crystal, space group, functional, result
NH3Br, R3m, r²SCAN+D4, crystallographic density D_x 2.56 g cm⁻³
Ba-Zn-Sn compound BaZnSn, P6_3/mmc, DFT (PBE), ΔH_f -0.54 eV/atom
SrBe3O4, P-62c, r2SCAN meta-GGA, crystallographic density D_x 3.65 g cm⁻³; energy above the lowest-energy combination of other phases -12 meV atom⁻¹; cohesive energy per atom 6.06 eV/atom
lead bismuth oxybromide, P4/nmm, r²SCAN+rVV10, highest magnetic moment on any atom 0.08 μB; spontaneous magnetization 0.01 T; unsigned degree of spin polarisation at E_F 62 %; energy of the lowest non-ferromagnetic order relative to the ferromagnetic state 4.1 meV per magnetic atom
Pb7Hg3S10, R3m, r²SCAN+rVV10, ΔH_f -0.50 eV/atom
anhydrous lithium hydroxide, P4/nmm, G0W0 from r²SCAN, "theoretical E_g,dir − E_g (G0W0, no excitonic effects) 0.00 eV"
bismuth iron garnet (BIG), -, r²SCAN+U, average volume per atom 12.6 Å³/atom
Li-Sr-Ir compound LiSrIr, Pnma, r2SCAN meta-GGA, ΔH_f -0.01 eV/atom